{"formula": "AgCsTe", "sg": "Cmcm", "xc": "HSE", "calculated minimum direct band gap [eV]": 2.83}
{"formula": "Be2Os", "sg": "I4/mmm", "xc": "GGA-PBE", "magnetic moment per atom [Bohr magnetons per atom]": 0.00}
{"formula": "PdMnRb2F6", "sg": "Fm-3m", "xc": "r²SCAN+U", "mean atomic volume [Å³ per atom]": 15.5}
{"formula": "orthorhombic BaSiO3", "xc": "r²SCAN", "mean atomic volume [Å³ per atom]": 16.1}
{"formula": "W2MnB2", "sg": "P4/mbm", "xc": "GGA-PBE", "heat of formation [eV per atom]": -0.42}
{"formula": "NaNiO2", "sg": "Cc", "xc": "r²SCAN+U", "remark": "the magnetic order is undecided", "magnetic moment per atom [Bohr magnetons per atom]": 0.25}
{"formula": "V2WOs", "sg": "Fm-3m", "xc": "r²SCAN", "bulk elastic modulus [GPa]": 291}
{"formula": "Nb2AsN", "sg": "P63/mmc", "xc": "GGA-PBE", "calculated density [g/cm^3]": 8.00, "energy above the convex hull of competing phases [meV atom⁻¹]": 161, "cohesive energy [eV per atom]": 6.31, "electronic density of states at the Fermi level N(EF) [per eV per atom]": 0.54}
{"formula": "Ni2NaKF6", "sg": "Fm-3m", "xc": "r²SCAN+U", "calculated VBM–CBM gap [eV]": 5.14}
{"formula": "AuCo4Lu", "sg": "F-43m", "xc": "r²SCAN", "heat of formation [eV per atom]": -0.15}
{"formula": "Cr2LiB3", "sg": "P63/mmc", "xc": "r²SCAN", "magnetic moment per atom [Bohr magnetons per atom]": 0.00}
{"formula": "2M-WS2", "xc": "r²SCAN+rVV10", "heat of formation [eV per atom]": -0.74, "measured": "WS2 (C7, P63/mmc): formation enthalpy -259.4 kJ/mol, or -0.8962 eV/atom (298.15 K)"}
{"formula": "Ga5Os2Sc", "sg": "I4/mmm", "xc": "r²SCAN", "magnetic moment per atom [Bohr magnetons per atom]": 0.00}
{"formula": "ZrS2Cl2", "sg": "C2/m", "xc": "GGA-PBE", "calculated VBM–CBM gap [eV]": 1.52}
{"formula": "CrLiPO4", "sg": "Pnma", "xc": "r²SCAN+U", "heat of formation [eV per atom]": -2.41}
{"formula": "KSbO3", "sg": "Fd-3m", "xc": "HSE", "calculated VBM–CBM gap [eV]": 3.14}